{"compound": "As10In6O23", "space_group": "Cm", "system": "start: HSE06", "method": "G₀W₀@HSE06", "lowest direct QP gap from one-shot GW starting from HSE06 [eV]": 3.32, "difference between the lowest direct and fundamental band gaps (E_dir − Eg) from G₀W₀ on top of HSE06 [eV]": 0.12}
{"compound": "HgI6W", "space_group": "P-1", "method": "r2SCAN+rVV10", "ρ [g/cm³]": 6.57, "E_compound − E_competing phases [meV per atom]": 71, "cohesive energy [eV/atom]": 2.37}